Relaxed structures from a DFT study of (CH3)3CNH2 adsorbed on Mo(110) precovered with 2.3 acac per nm²

They can include metastable forms and reference structures, such as a clean host or a free molecule. Learned potentials proposed many of the starting structures, and made any amorphous part.

A slab (C24H39Mo100NO8), relaxed in rev-vdW-DF2 with the first 50 atoms held:
172
Lattice="13.6343 0 0 -4.5448 12.8545 0 0 0 25" pbc="T T F"
Mo 0 0 6
Mo 2.727 0 6
Mo 5.454 0 6
Mo 8.181 0 6
Mo 10.907 0 6
Mo -0.909 2.571 6
Mo 1.818 2.571 6
Mo 4.545 2.571 6
Mo 7.272 2.571 6
Mo 9.998 2.571 6
Mo -1.818 5.142 6
Mo 0.909 5.142 6
Mo 3.636 5.142 6
Mo 6.363 5.142 6
Mo 9.089 5.142 6
Mo -2.727 7.713 6
Mo 0 7.713 6
Mo 2.727 7.713 6
Mo 5.454 7.713 6
Mo 8.181 7.713 6
Mo -3.636 10.284 6
Mo -0.909 10.284 6
Mo 1.818 10.284 6
Mo 4.545 10.284 6
Mo 7.272 10.284 6
Mo 0.909 1.286 8.226
Mo 3.636 1.286 8.226
Mo 6.363 1.286 8.226
Mo 9.089 1.286 8.226
Mo 11.816 1.286 8.226
Mo 0 3.856 8.226
Mo 2.727 3.856 8.226
Mo 5.454 3.856 8.226
Mo 8.181 3.856 8.226
Mo 10.907 3.856 8.226
Mo -0.909 6.427 8.226
Mo 1.818 6.427 8.226
Mo 4.545 6.427 8.226
Mo 7.272 6.427 8.226
Mo 9.999 6.427 8.226
Mo -1.818 8.998 8.226
Mo 0.909 8.998 8.226
Mo 3.636 8.998 8.226
Mo 6.363 8.998 8.226
Mo 9.089 8.998 8.226
Mo -2.727 11.569 8.226
Mo 0 11.569 8.226
Mo 2.727 11.569 8.226
Mo 5.454 11.569 8.226
Mo 8.181 11.569 8.226
Mo 3.638 5.147 10.416
Mo 6.361 5.153 10.44
Mo -2.698 7.717 10.388
Mo -0.012 7.703 10.397
Mo 5.434 7.73 10.437
Mo 7.27 10.303 10.423
Mo -1.842 12.828 10.437
Mo 9.079 12.837 10.417
Mo 5.455 0.007 10.452
Mo 10.881 0.015 10.464
Mo -0.899 2.57 10.472
Mo 1.814 2.582 10.472
Mo 4.555 2.579 10.466
Mo 7.291 2.558 10.482
Mo 9.989 2.555 10.457
Mo 9.105 5.135 10.484
Mo 11.816 5.136 10.491
Mo 0.918 5.154 10.463
Mo 2.726 7.717 10.465
Mo 8.189 7.708 10.46
Mo -3.623 10.258 10.453
Mo -0.898 10.287 10.491
Mo 1.816 10.292 10.489
Mo 4.536 10.3 10.469
Mo 3.625 12.849 10.453
Mo 11.806 1.208 12.546
Mo 8.205 11.554 12.524
Mo 0.976 1.277 12.637
Mo 3.685 1.282 12.641
Mo 6.417 1.348 12.646
Mo 10.907 3.752 12.644
Mo 2.754 3.911 12.644
Mo 5.473 3.889 12.604
Mo 8.226 3.978 12.59
Mo -0.921 6.364 12.649
Mo 4.595 6.357 12.635
Mo 7.301 6.44 12.598
Mo 1.842 6.498 12.611
Mo 0.862 8.913 12.645
Mo 6.438 8.994 12.622
Mo 9.093 9.004 12.596
Mo 5.352 11.541 12.623
Mo -2.748 11.633 12.615
Mo 9.112 1.173 12.736
Mo -0.074 3.836 12.702
Mo 10.017 6.563 12.682
Mo -1.806 9.025 12.662
Mo 3.576 9.027 12.746
Mo 2.623 11.532 12.679
Mo -0.044 11.624 12.686
O 1.354 2.944 14.069
O 5.102 9.776 14.149
O 3.454 7.386 14.172
O 5.965 2.559 14.343
O 9.624 4.239 14.269
O 1.226 11.115 14.3
O -1.506 11.379 14.29
O 12.254 3.772 14.359
C 2.231 1.885 14.529
C 3.579 2.501 14.467
C 4.836 1.758 14.626
C -1.133 5.122 14.63
C 11.307 6.022 14.589
C 5.857 7.504 14.574
C 9.877 5.575 14.659
C 4.59 6.768 14.74
C 6.101 8.946 14.726
C -0.353 9.276 14.707
C 1.026 9.78 14.71
C -1.628 10.013 14.656
H 3.608 3.588 14.757
N 8.898 1.631 15.005
H 9.219 2.617 15.019
H 6.68 6.936 15.043
H 11.334 0.366 15.14
H 7.883 1.691 15.173
H -2.181 6.899 15.232
H -0.428 8.347 15.283
H 4.655 11.816 15.415
H 0.609 0.987 15.625
H -3.552 10.302 15.583
H 6.009 0.304 15.698
H 0.698 4.691 15.697
H 2.967 9.655 15.66
H 7.121 10.575 15.68
C 5.066 0.856 15.812
C 1.681 1.2 15.761
C -0.208 5.301 15.819
H 3.376 5.391 15.849
H 8.063 5.621 15.816
C -2.578 9.846 15.822
H 4.272 0.105 15.907
H 2.19 0.243 15.927
H 11.431 1.993 15.882
C 9.115 5.933 15.912
H 0.093 6.353 15.931
C 1.919 9.388 15.862
C 6.829 9.536 15.893
C 11.045 0.97 16.023
C 4.315 5.954 15.967
H 1.872 8.306 16.046
H 5.133 5.239 16.147
H 9.149 7.015 16.103
H -2.742 8.783 16.051
H 7.743 8.958 16.095
C 9.528 0.963 16.2
C 4.444 12.397 16.326
H 3.354 12.394 16.483
H 5.108 1.46 16.74
H 1.804 1.843 16.652
H -0.721 4.985 16.747
H -2.172 10.334 16.73
H 9.542 5.412 16.79
H 6.202 9.521 16.807
H 1.596 9.918 16.779
H 11.535 0.53 16.906
H 4.217 6.601 16.861
H 4.913 11.885 17.18
C 9.147 1.784 17.442
H 9.53 2.814 17.361
H 8.052 1.83 17.561
H 9.57 1.331 18.351

A slab (C24H39Mo100NO8), relaxed in rev-vdW-DF2 with the first 50 atoms held:
172
Lattice="13.6343 0 0 -4.5448 12.8545 0 0 0 25" pbc="T T F"
Mo 0 0 6
Mo 2.727 0 6
Mo 5.454 0 6
Mo 8.181 0 6
Mo 10.907 0 6
Mo -0.909 2.571 6
Mo 1.818 2.571 6
Mo 4.545 2.571 6
Mo 7.272 2.571 6
Mo 9.998 2.571 6
Mo -1.818 5.142 6
Mo 0.909 5.142 6
Mo 3.636 5.142 6
Mo 6.363 5.142 6
Mo 9.089 5.142 6
Mo -2.727 7.713 6
Mo 0 7.713 6
Mo 2.727 7.713 6
Mo 5.454 7.713 6
Mo 8.181 7.713 6
Mo -3.636 10.284 6
Mo -0.909 10.284 6
Mo 1.818 10.284 6
Mo 4.545 10.284 6
Mo 7.272 10.284 6
Mo 0.909 1.286 8.226
Mo 3.636 1.286 8.226
Mo 6.363 1.286 8.226
Mo 9.089 1.286 8.226
Mo 11.816 1.286 8.226
Mo 0 3.856 8.226
Mo 2.727 3.856 8.226
Mo 5.454 3.856 8.226
Mo 8.181 3.856 8.226
Mo 10.907 3.856 8.226
Mo -0.909 6.427 8.226
Mo 1.818 6.427 8.226
Mo 4.545 6.427 8.226
Mo 7.272 6.427 8.226
Mo 9.999 6.427 8.226
Mo -1.818 8.998 8.226
Mo 0.909 8.998 8.226
Mo 3.636 8.998 8.226
Mo 6.363 8.998 8.226
Mo 9.089 8.998 8.226
Mo -2.727 11.569 8.226
Mo 0 11.569 8.226
Mo 2.727 11.569 8.226
Mo 5.454 11.569 8.226
Mo 8.181 11.569 8.226
Mo 2.745 0.025 10.44
Mo 8.196 0.018 10.438
Mo 12.707 2.546 10.425
Mo 4.53 2.573 10.446
Mo 3.634 5.146 10.412
Mo 8.191 7.718 10.426
Mo -0.909 10.278 10.377
Mo 7.29 10.302 10.428
Mo -4.541 12.852 10.432
Mo 10.901 0.005 10.454
Mo 1.803 2.558 10.465
Mo 7.296 2.568 10.481
Mo 9.992 2.602 10.463
Mo 0.922 5.139 10.476
Mo 6.36 5.132 10.474
Mo 11.806 5.146 10.45
Mo 9.086 5.161 10.454
Mo -0.012 7.687 10.462
Mo 2.723 7.709 10.477
Mo 5.457 7.713 10.478
Mo 10.906 7.708 10.502
Mo -3.633 10.279 10.476
Mo 1.811 10.281 10.477
Mo 4.537 10.273 10.46
Mo 0.935 12.851 10.469
Mo 5.499 11.589 12.543
Mo 6.295 1.221 12.579
Mo 0.869 1.332 12.646
Mo 3.649 1.252 12.601
Mo 11.848 1.276 12.552
Mo -0.126 3.833 12.59
Mo 5.433 3.834 12.603
Mo 10.851 3.898 12.586
Mo 6.349 8.909 12.599
Mo 9 8.967 12.624
Mo -2.744 11.544 12.612
Mo 8.156 11.548 12.643
Mo -0.069 11.578 12.634
Mo 9.149 1.292 12.721
Mo 8.176 3.83 12.682
Mo 2.778 3.852 12.657
Mo 1.815 6.317 12.68
Mo 4.453 6.353 12.682
Mo 7.299 6.378 12.653
Mo -0.847 6.463 12.682
Mo 10.114 6.467 12.664
Mo -1.74 9.018 12.674
Mo 0.91 9.083 12.661
Mo 3.646 9.083 12.662
Mo 2.829 11.594 12.651
O 2.317 2.088 14.071
O 4.949 8.003 14.052
O 9.946 7.99 14.263
O 3.16 10.262 14.334
O 8.581 10.382 14.309
O 1.968 12.686 14.269
O 6.861 3.788 14.351
O 0.436 6.063 14.42
C 6.11 6.052 14.471
C 6.24 7.526 14.517
C 7.241 5.122 14.62
C 1.93 9.652 14.64
C -2.64 10.196 14.592
C 0.768 10.566 14.646
C -3.849 11.045 14.586
C 0.761 12.047 14.644
C 2.148 3.435 14.668
C -2.559 8.719 14.707
C 0.697 3.627 14.797
C -0.057 4.826 14.798
H 5.095 5.662 14.777
H 6.094 12.028 14.934
H 7.892 0.695 15.023
N 8.787 1.22 15.007
H 8.528 2.188 15.245
H -1.854 10.658 15.194
H 0.176 2.797 15.302
H 11.572 5.52 15.297
H -0.045 10.169 15.259
H 11.431 1.58 15.351
H 8.781 12.696 15.54
H 4.516 0.972 15.576
H 9.027 4.494 15.641
H 2.872 7.987 15.639
H 6.597 9.366 15.587
H 4.062 3.396 15.695
C -1.268 4.872 15.696
C 6.712 8.283 15.736
H 4.557 11.449 15.679
C -3.992 12.035 15.723
H 11.957 3.862 15.806
C 8.205 5.216 15.78
H 8.661 6.213 15.842
H -1.251 7.349 15.801
C 2.04 8.686 15.802
C 5.446 12.078 15.837
H -3.096 12.668 15.812
C 0.104 12.758 15.804
C 3.003 3.615 15.898
H 1.119 8.096 15.909
H 7.779 8.099 15.916
C -1.937 8.181 15.977
H -0.882 12.333 16.035
C 9.619 0.672 16.137
H 2.927 4.662 16.231
C 10.862 1.537 16.298
H -1.376 8.97 16.498
H 10.58 2.564 16.577
H 6.13 7.979 16.626
H 2.653 2.965 16.724
H 7.692 4.995 16.735
H -0.979 5.237 16.7
H -2.741 7.843 16.658
H 2.225 9.24 16.743
H 9.483 11.504 16.682
H 6.034 11.656 16.667
H 0.735 12.672 16.711
H 11.516 1.135 17.086
H 7.864 0.11 17.306
C 8.767 0.733 17.414
H 8.451 1.767 17.626
H 9.336 0.364 18.28

A slab (C24H39Mo100NO8), relaxed in rev-vdW-DF2 with the first 50 atoms held:
172
Lattice="13.6343 0 0 -4.5448 12.8545 0 0 0 25" pbc="T T F"
Mo 0 0 6
Mo 2.727 0 6
Mo 5.454 0 6
Mo 8.181 0 6
Mo 10.907 0 6
Mo -0.909 2.571 6
Mo 1.818 2.571 6
Mo 4.545 2.571 6
Mo 7.272 2.571 6
Mo 9.998 2.571 6
Mo -1.818 5.142 6
Mo 0.909 5.142 6
Mo 3.636 5.142 6
Mo 6.363 5.142 6
Mo 9.089 5.142 6
Mo -2.727 7.713 6
Mo 0 7.713 6
Mo 2.727 7.713 6
Mo 5.454 7.713 6
Mo 8.181 7.713 6
Mo -3.636 10.284 6
Mo -0.909 10.284 6
Mo 1.818 10.284 6
Mo 4.545 10.284 6
Mo 7.272 10.284 6
Mo 0.909 1.286 8.226
Mo 3.636 1.286 8.226
Mo 6.363 1.286 8.226
Mo 9.089 1.286 8.226
Mo 11.816 1.286 8.226
Mo 0 3.856 8.226
Mo 2.727 3.856 8.226
Mo 5.454 3.856 8.226
Mo 8.181 3.856 8.226
Mo 10.907 3.856 8.226
Mo -0.909 6.427 8.226
Mo 1.818 6.427 8.226
Mo 4.545 6.427 8.226
Mo 7.272 6.427 8.226
Mo 9.999 6.427 8.226
Mo -1.818 8.998 8.226
Mo 0.909 8.998 8.226
Mo 3.636 8.998 8.226
Mo 6.363 8.998 8.226
Mo 9.089 8.998 8.226
Mo -2.727 11.569 8.226
Mo 0 11.569 8.226
Mo 2.727 11.569 8.226
Mo 5.454 11.569 8.226
Mo 8.181 11.569 8.226
Mo 3.639 5.147 10.415
Mo 6.361 5.153 10.44
Mo -2.698 7.717 10.388
Mo -0.012 7.703 10.397
Mo 5.434 7.73 10.438
Mo 7.27 10.303 10.423
Mo -1.842 12.829 10.437
Mo 9.08 12.837 10.418
Mo 5.455 0.007 10.452
Mo 10.881 0.016 10.464
Mo -0.899 2.571 10.472
Mo 1.814 2.582 10.472
Mo 4.555 2.58 10.466
Mo 7.292 2.558 10.482
Mo 9.989 2.555 10.457
Mo 9.106 5.135 10.484
Mo 11.816 5.136 10.491
Mo 0.918 5.154 10.464
Mo 2.726 7.717 10.465
Mo 8.189 7.708 10.46
Mo -3.622 10.258 10.453
Mo -0.897 10.287 10.49
Mo 1.816 10.293 10.489
Mo 4.536 10.3 10.469
Mo 3.625 12.85 10.454
Mo 11.806 1.209 12.546
Mo 8.205 11.555 12.524
Mo 0.977 1.278 12.637
Mo 3.685 1.283 12.641
Mo 6.417 1.349 12.645
Mo 10.908 3.752 12.645
Mo 2.755 3.911 12.644
Mo 5.472 3.89 12.604
Mo 8.227 3.978 12.59
Mo -0.92 6.365 12.648
Mo 4.595 6.358 12.634
Mo 7.302 6.442 12.598
Mo 1.843 6.497 12.611
Mo 0.864 8.913 12.644
Mo 6.439 8.994 12.622
Mo 9.094 9.005 12.595
Mo 5.352 11.542 12.624
Mo -2.746 11.633 12.615
Mo 9.113 1.173 12.738
Mo -0.073 3.836 12.701
Mo 10.018 6.564 12.683
Mo -1.805 9.026 12.662
Mo 3.577 9.027 12.747
Mo 2.623 11.533 12.679
Mo -0.044 11.624 12.685
O 1.354 2.944 14.07
O 5.104 9.784 14.148
O 3.463 7.389 14.176
O 5.965 2.56 14.342
O 9.624 4.242 14.269
O 1.226 11.117 14.299
O -1.505 11.381 14.291
O 12.255 3.774 14.359
C 2.231 1.885 14.529
C 3.579 2.502 14.467
C 4.837 1.76 14.626
C -1.131 5.124 14.629
C 11.309 6.024 14.59
C 5.867 7.516 14.578
C 9.879 5.578 14.66
C 4.603 6.776 14.74
C 6.105 8.959 14.727
C -0.352 9.276 14.704
C 1.028 9.781 14.707
C -1.627 10.015 14.656
H 3.607 3.588 14.758
N 8.894 1.633 15.007
H 9.217 2.619 15.02
H 6.692 6.952 15.048
H 11.326 0.368 15.15
H 7.878 1.696 15.174
H -2.178 6.901 15.232
H -0.427 8.348 15.281
H 4.648 11.819 15.423
H 0.611 0.987 15.627
H -3.548 10.306 15.586
H 6.007 0.302 15.697
H 0.702 4.695 15.694
H 2.967 9.656 15.661
H 7.128 10.595 15.67
C 5.066 0.858 15.813
C 1.683 1.199 15.76
C -0.205 5.304 15.817
H 8.065 5.624 15.817
C -2.575 9.847 15.822
H 4.27 0.11 15.909
H 2.192 0.241 15.925
H 11.424 1.994 15.892
H 3.396 5.393 15.85
C 9.117 5.937 15.913
H 0.097 6.355 15.928
C 1.919 9.39 15.861
C 6.837 9.556 15.888
C 11.037 0.972 16.032
C 4.334 5.959 15.966
H 1.871 8.308 16.045
H -2.742 8.784 16.048
H 5.153 5.244 16.142
H 9.149 7.019 16.103
H 7.753 8.98 16.089
C 9.519 0.968 16.206
C 4.433 12.402 16.331
H 3.342 12.402 16.483
H 5.111 1.462 16.739
H 1.81 1.84 16.653
H -0.716 4.987 16.747
H -2.167 10.33 16.732
H 9.544 5.416 16.792
H 6.215 9.544 16.805
H 1.595 9.92 16.777
H 11.524 0.531 16.917
H 4.237 6.603 16.862
H 4.897 11.892 17.189
C 9.136 1.791 17.445
H 9.517 2.821 17.362
H 8.041 1.835 17.564
H 9.56 1.341 18.355

A slab (C24H39Mo100NO8), relaxed in rev-vdW-DF2 with the first 50 atoms held:
172
Lattice="13.6343 0 0 -4.5448 12.8545 0 0 0 25" pbc="T T F"
Mo 0 0 6
Mo 2.727 0 6
Mo 5.454 0 6
Mo 8.181 0 6
Mo 10.907 0 6
Mo -0.909 2.571 6
Mo 1.818 2.571 6
Mo 4.545 2.571 6
Mo 7.272 2.571 6
Mo 9.998 2.571 6
Mo -1.818 5.142 6
Mo 0.909 5.142 6
Mo 3.636 5.142 6
Mo 6.363 5.142 6
Mo 9.089 5.142 6
Mo -2.727 7.713 6
Mo 0 7.713 6
Mo 2.727 7.713 6
Mo 5.454 7.713 6
Mo 8.181 7.713 6
Mo -3.636 10.284 6
Mo -0.909 10.284 6
Mo 1.818 10.284 6
Mo 4.545 10.284 6
Mo 7.272 10.284 6
Mo 0.909 1.286 8.226
Mo 3.636 1.286 8.226
Mo 6.363 1.286 8.226
Mo 9.089 1.286 8.226
Mo 11.816 1.286 8.226
Mo 0 3.856 8.226
Mo 2.727 3.856 8.226
Mo 5.454 3.856 8.226
Mo 8.181 3.856 8.226
Mo 10.907 3.856 8.226
Mo -0.909 6.427 8.226
Mo 1.818 6.427 8.226
Mo 4.545 6.427 8.226
Mo 7.272 6.427 8.226
Mo 9.999 6.427 8.226
Mo -1.818 8.998 8.226
Mo 0.909 8.998 8.226
Mo 3.636 8.998 8.226
Mo 6.363 8.998 8.226
Mo 9.089 8.998 8.226
Mo -2.727 11.569 8.226
Mo 0 11.569 8.226
Mo 2.727 11.569 8.226
Mo 5.454 11.569 8.226
Mo 8.181 11.569 8.226
Mo 2.733 0.007 10.443
Mo 5.477 0.041 10.443
Mo 8.192 0.005 10.393
Mo 9.07 5.133 10.449
Mo -1.809 5.153 10.448
Mo 6.346 5.15 10.393
Mo -2.72 7.691 10.442
Mo 0.003 7.711 10.413
Mo 5.438 7.685 10.392
Mo 6.352 12.831 10.422
Mo 1.802 2.564 10.45
Mo 4.515 2.588 10.479
Mo 7.291 2.555 10.465
Mo 10.018 2.575 10.496
Mo 12.714 2.582 10.498
Mo 3.621 5.129 10.511
Mo 0.9 5.152 10.477
Mo 2.733 7.698 10.49
Mo 8.168 7.735 10.485
Mo -3.629 10.307 10.462
Mo -0.905 10.294 10.463
Mo 1.806 10.296 10.466
Mo 4.531 10.277 10.457
Mo 7.286 10.27 10.472
Mo -4.537 12.852 10.46
Mo -1.772 9 12.547
Mo 5.418 11.595 12.537
Mo 0.983 1.23 12.579
Mo 6.387 1.302 12.574
Mo -0.068 3.76 12.639
Mo 5.566 3.912 12.622
Mo 8.158 3.923 12.603
Mo 1.694 6.422 12.642
Mo 10.031 6.468 12.569
Mo 3.694 8.982 12.594
Mo 9.151 9.012 12.62
Mo 2.702 11.609 12.63
Mo 11.834 1.142 12.677
Mo 9.102 1.239 12.7
Mo 3.644 1.381 12.659
Mo 2.599 3.829 12.749
Mo 10.871 3.952 12.664
Mo 4.55 6.316 12.74
Mo 7.24 6.443 12.66
Mo -0.91 6.462 12.719
Mo 0.902 8.957 12.65
Mo 6.219 8.968 12.66
Mo 8.106 11.536 12.661
Mo -2.692 11.598 12.678
Mo -0.001 11.645 12.657
O 2.375 9.962 14.05
O 5.003 2.273 14.072
O 9.417 3.588 14.232
O 8.224 10.05 14.226
O 12.156 3.409 14.286
O 2.372 5.364 14.289
O 9.45 7.576 14.27
O -2.261 10.241 14.288
C 0.117 10.363 14.418
C 3.967 3.292 14.496
C 1.455 10.974 14.528
C 4.631 4.67 14.568
C 8.204 7.007 14.637
H 0.088 9.246 14.609
C -1.163 11.051 14.619
C 11.979 2.059 14.677
C 9.332 2.247 14.687
C 3.672 5.799 14.699
C 7.067 7.944 14.682
C 7.051 9.406 14.66
C 10.616 1.552 14.771
H -1.887 5.341 15.026
N -1.473 6.284 15.073
H -2.279 6.929 15.085
H 5.486 4.732 15.268
H 6.233 7.551 15.269
H 10.562 0.626 15.352
H 0.372 1.863 15.394
H 6.139 11.194 15.439
H 7.383 2.487 15.592
C 12.983 1.581 15.702
H 2.923 1.847 15.737
H 9.099 5.328 15.671
H 3.041 11.869 15.667
H -2.412 12.397 15.735
H 12.944 0.487 15.801
C 3.386 2.84 15.821
H 0.831 5.098 15.803
C 8.331 6.095 15.836
H 3.04 7.535 15.817
H 0.764 7.696 15.777
C 6.322 10.151 15.75
C 1.971 11.642 15.782
C -1.439 11.893 15.84
C 8.386 2.12 15.858
H 7.38 5.575 16.032
C 3.63 6.617 15.964
H 5.35 9.683 15.962
H 1.448 12.59 15.965
H -0.668 12.658 15.987
H 2.61 3.55 16.14
H 8.296 1.071 16.171
H 4.644 6.909 16.273
C -0.816 6.369 16.433
H -0.678 8.537 16.433
C -0.02 7.661 16.547
H 4.173 2.806 16.6
H -0.502 4.229 16.61
C 0.09 5.155 16.612
H 12.785 2.03 16.695
H 8.76 2.706 16.72
H 8.589 6.687 16.735
H 6.924 10.167 16.68
H 1.841 10.983 16.661
H -1.478 11.252 16.742
H 3.182 6.041 16.796
H 11.103 5.435 17.414
H 11.038 7.219 17.376
C -1.927 6.352 17.493
H 0.459 7.724 17.536
H 0.62 5.223 17.574
H -1.492 6.389 18.504
